| Formula | Symmetry | Case | Functional | Remark | Result |
|---|---|---|---|---|---|
| TaSi2 | P6222 | interstitial Si | r²SCAN | not checked against measurements | migration volume ΔVm along [001] -1.8 Å³; harmonic TST attempt frequency (Vineyard) for hops along c 30 THz; magnitude of the imaginary frequency at the saddle point along c 1.2 THz |
| Ru2Si | Pnma, no. 62 | substitutional Si on the Ru sublattice paired with a single Ru vacancy | r²SCAN | not checked against measurements; a lower path may exist | ΔVm along a 1.4 Å³; Vineyard prefactor for migration along a 8.4 THz; absolute value of the saddle-point imaginary phonon frequency for diffusion along a 3.6 THz |
| Mo3Al | Pm-3n, no. 223 | molybdenum vacancy (V(Mo)) | r²SCAN | not checked against measurements | migration volume ΔVm -0.9 Å³; harmonic transition state theory (hTST) attempt frequency 18 THz; magnitude of the imaginary frequency at the saddle point 3.0 THz |
| Al6Re | Cmcm, no. 63 | rhenium vacancy (V(Re)) | r²SCAN | not checked against measurements; a lower path may exist; may not be converged with the cell's size | migration volume along b 1.6 Å³; harmonic transition state theory (hTST) attempt frequency for jumps along b 57 THz; magnitude of the imaginary frequency at the saddle point along b 1.7 THz |
| yttrium monosilicide | Cmcm, no. 63 | substitutional Y on the Si sublattice paired with a single Si vacancy | r²SCAN | not checked against measurements; uses lower magnetic states in which it wasn't relaxed | ΔVm along a 21.3 Å³; Vineyard prefactor for migration along a 5.8 THz; absolute value of the saddle-point imaginary phonon frequency for diffusion along a 1.9 THz |
| PdAl | P2_13, no. 198 | aluminum vacancy (V(Al)) | r²SCAN | not checked against measurements | migration volume ΔVm 4.2 Å³; harmonic transition state theory (hTST) attempt frequency 3.8 THz; magnitude of the imaginary frequency at the saddle point 3.4 THz |
| Al5W | P6_322, no. 182 | V_Al–V_W complex | r²SCAN | not checked against measurements; a lower path may exist; uses lower magnetic states in which it wasn't relaxed | migration volume in the basal plane 4.3 Å³; Vineyard attempt frequency in the basal plane 250 THz; modulus of the saddle-point imaginary phonon frequency for migration perpendicular to the c axis 2.4 THz |
| hafnium monosilicide | Pnma, no. 62 | hafnium self-interstitial (Hf(i)) | r²SCAN | not checked against measurements; its lowest form is Hf on Si's site plus Si interstitial; a lower path may exist | migration volume ΔVm along [001] -1.4 Å³; harmonic TST attempt frequency (Vineyard) for hops along c 7.0 THz; magnitude of the imaginary frequency at the saddle point along c 1.4 THz |
| Rh2Si | Pnma, no. 62 | rhodium self-interstitial (Rh(i)) | r²SCAN | not checked against measurements | migration volume ΔVm along [001] 0.4 Å³; harmonic TST attempt frequency (Vineyard) for hops along c 20 THz; magnitude of the imaginary frequency at the saddle point along c 1.4 THz |
| Al2Ti | Cmmm, no. 65 | substitutional Al on the Ti sublattice paired with a single Ti vacancy, a < b setting | r²SCAN | not checked against measurements; may not be converged with the cell's size; uses lower magnetic states in which it wasn't relaxed | migration volume along b 3.9 Å³; harmonic transition state theory (hTST) attempt frequency for jumps along b 58 THz; magnitude of the imaginary frequency at the saddle point along b 4.0 THz |
| rhodium aluminide | Pm-3m, no. 221 | aluminum vacancy (V(Al)) | r²SCAN | not checked against measurements | migration volume ΔVm 6.8 Å³; harmonic transition state theory (hTST) attempt frequency 2.9 THz; magnitude of the imaginary frequency at the saddle point 6.2 THz |
| Al3Ni | Pnma, no. 62 | substitutional Al on the Ni sublattice paired with a single Ni vacancy | r²SCAN | not checked against measurements; a lower path may exist | ΔVm along a 7.8 Å³; Vineyard prefactor for migration along a 85 THz; absolute value of the saddle-point imaginary phonon frequency for diffusion along a 3.6 THz |
| zirconium monosilicide | Cmcm, no. 63 | substitutional Zr on the Si sublattice paired with a single Si vacancy | r²SCAN | not checked against measurements; a lower path may exist | migration volume along b 13.9 Å³; harmonic transition state theory (hTST) attempt frequency for jumps along b 12 THz; magnitude of the imaginary frequency at the saddle point along b 3.0 THz |
| dinickel silicide | Pnma, no. 62 | silicon self-interstitial (Si(i)) | r²SCAN | not checked against measurements; its lowest form is Si on Ni's site plus Ni interstitial | ΔVm along a 2.0 Å³; Vineyard prefactor for migration along a 11 THz; absolute value of the saddle-point imaginary phonon frequency for diffusion along a 1.9 THz |
| lutetium monosilicide | Cmcm, no. 63 | silicon vacancy (V(Si)) | r²SCAN | not checked against measurements; a lower path may exist | migration volume along b 19.1 Å³; harmonic transition state theory (hTST) attempt frequency for jumps along b 14 THz; magnitude of the imaginary frequency at the saddle point along b 1.5 THz |
| rhodium monosilicide | Pnma, no. 62 | silicon vacancy (V(Si)) | r²SCAN | not checked against measurements | migration volume along b 2.0 Å³; harmonic transition state theory (hTST) attempt frequency for jumps along b 4.8 THz; magnitude of the imaginary frequency at the saddle point along b 5.0 THz |
| TiSi | Pnma | Ti on Si's site paired with one Si vacancy | r²SCAN | not checked against measurements; a lower path may exist; uses lower magnetic states in which it wasn't relaxed | ΔVm along a 9.7 Å³; Vineyard prefactor for migration along a 6.4 THz; absolute value of the saddle-point imaginary phonon frequency for diffusion along a 3.2 THz |
| calcium disilicide | R-3m, no. 166 | V_Ca–V_Si complex | r²SCAN | not checked against measurements; a lower path may exist; uses lower magnetic states in which it wasn't relaxed | migration volume ΔVm along [001] 26.8 Å³; harmonic TST attempt frequency (Vineyard) for hops along c 2.2 THz; magnitude of the imaginary frequency at the saddle point along c 3.4 THz |
| Mo5Si3 | I4/mcm | Mo-Si divacancy | r²SCAN | not checked against measurements; a lower path may exist | migration volume in the basal plane 2.7 Å³; Vineyard attempt frequency in the basal plane 15 THz; modulus of the saddle-point imaginary phonon frequency for migration perpendicular to the c axis 3.9 THz |
| Al2La | Fd-3m, no. 227 | lanthanum vacancy (V(La)) | r²SCAN | not checked against measurements | migration volume ΔVm 6.5 Å³; harmonic transition state theory (hTST) attempt frequency 0.53 THz; magnitude of the imaginary frequency at the saddle point 1.2 THz |
| IrSi | Pnma | Ir on Si's site paired with one Si vacancy | r²SCAN | not checked against measurements; the perfect crystal would probably distort at 0 K; a lower path may exist; the crystal distorts easily, so it may depend on the cell | migration volume ΔVm along [001] 5.2 Å³; harmonic TST attempt frequency (Vineyard) for hops along c 2.9 THz; magnitude of the imaginary frequency at the saddle point along c 2.7 THz |
| zirconium disilicide | Cmcm, no. 63 | V_Zr–V_Si complex | r²SCAN | not checked against measurements; a lower path may exist | ΔVm along a 1.0 Å³; Vineyard prefactor for migration along a 57 THz; absolute value of the saddle-point imaginary phonon frequency for diffusion along a 3.1 THz |
| LaSi2 | I41/amd | Si vacancy | r²SCAN | not checked against measurements | migration volume in the basal plane -2.4 Å³; Vineyard attempt frequency in the basal plane 65 THz; modulus of the saddle-point imaginary phonon frequency for migration perpendicular to the c axis 4.4 THz |
| ditantalum silicide | I4/mcm, no. 140 | V_Ta–V_Si complex | r²SCAN | not checked against measurements | migration volume in the basal plane -1.2 Å³; Vineyard attempt frequency in the basal plane 80 THz; modulus of the saddle-point imaginary phonon frequency for migration perpendicular to the c axis 3.7 THz |